DFT results

At the r2SCAN level, the (01-15) surface of Rh2CuGa4 [R-3m] shows a surface energy of 1.04 J/m2.
According to r2SCAN, rhombohedral KNbO3 has a shear modulus of 41 GPa and a Young's modulus of 111 GPa.
At the r2SCAN level, the (1 1 2) surface plane of MgB2C2 [Cmce, orthorhombic] shows a surface energy of 1.87 J/m2.
According to r2SCAN, MnB2 [Pnma, orthorhombic] has a shear modulus of 236 GPa and a Young's modulus of 560 GPa.
At the r2SCAN level, Rb2TaNbO6 [P4mm] shows a net magnetic moment of 0.00 μB/atom.
According to r2SCAN+rVV10, Cs3Al11O18 [P21/m, monoclinic] has a net magnetic moment of 0.00 μB/atom.
According to r2SCAN, the (1 1 0) surface plane of TlScW2O8 [C2/c, monoclinic] has a surface energy of 0.47 J/m2.
At the r2SCAN level, the (0 1 0) surface plane of Sm2HfN3 [Fddd, orthorhombic] shows an adsorption energy of whole NH3 in r2SCAN of -0.67 eV.